Calculations on KHSe (#160) with DFT (LDA) yield a heat of formation of -0.74 eV/atom. Measurements on KHSe (R-3m) find a formation enthalpy of -35.9 kcal/mol (298 K).
Calculations on CsRb₂InI₆ (#146) with DFT-r2SCAN yield a heat of formation of -1.42 eV/atom.
With LAK, we obtain for HgMg₃TeSe₃ (#160) a heat of formation of -0.98 eV/atom.
With rMS-RPBEl, we obtain for Ti₄GeC₂S (#187) a heat of formation of -1.06 eV/atom.
Calculations on Ti₄BN₃ (#166) with DFT-r2SCAN yield a heat of formation of -1.60 eV/atom.
With PET-MAD-S 1.6+D3(BJ) (machine-learned potential), we obtain for NaRhSe₂ (#160) a heat of formation of -0.75 eV/atom.
With PET-OMAD-S (machine-learned potential), we obtain for CsScTe₂ (#40) a heat of formation of -1.11 eV/atom.
With optB86b-vdW, we obtain for MgPb₃S₃Se (#160) a heat of formation of -0.85 eV/atom.
Calculations on BaSrPdGa (#160) with r²SCAN+rVV10 yield a heat of formation of -0.53 eV/atom.
With DFT-PBEsol, we obtain for Sn3Si3GeC3 (Cm) a heat of formation of 0.43 eV/atom.
Calculations on In₂GaPAs₂ (#156) with DFT-r2SCAN yield a heat of formation of -0.39 eV/atom.
Calculations on Pb3SrO4 (Pm-3m) with TM yield a heat of formation of -1.52 eV/atom.
Calculations on germanium carbide (GeC) (#40) with rev-vdW-DF2 yield a heat of formation of 0.84 eV/atom.
With RPA@r²SCAN, we obtain for Na₂ScBO₄ (#82) a heat of formation of -2.63 eV/atom.
With PET-OMAD-S (machine-learned potential), we obtain for Ta₂MoSi (#131) a heat of formation of -0.35 eV/atom.
Calculations on C2HgN2S2 (P21/c) with rVV10 yield a heat of formation of 0.21 eV/atom. Measurements on C2HgN2S2 (thiocyanate, C2/m) find a formation enthalpy of 48 kcal/mol (single crystal).
With DFT (LDA), we obtain for RbPtO6Br (P312) (remark: doubtful: it includes the strain energy of another functional's geometry) a heat of formation of -0.70 eV/atom.
With mBEEF, we obtain for Sr₄SbTe₂Cl (#139) a heat of formation of -1.87 eV/atom.
Calculations on Mg2Bi2S4BrCl (Cm) with DFT-PBEsol yield a heat of formation of -1.05 eV/atom.
Calculations on CuMg₂AlS₄ (#121) with DFT-PBEsol yield a heat of formation of -1.12 eV/atom.
With DFT-r2SCAN, we obtain for Ca₂ZnSSe₂ (#36) a heat of formation of -1.73 eV/atom.
Calculations on Ba2TiS2Te2 (I4/mmm) with DFT-PBEsol yield a heat of formation of -1.64 eV/atom.
With MS1, we obtain for Ti2SiC (P4/mmm) a heat of formation of -0.18 eV/atom.
Calculations on LaAu₄Sn (#191) with DFT-HSE06 yield a heat of formation of -0.47 eV/atom.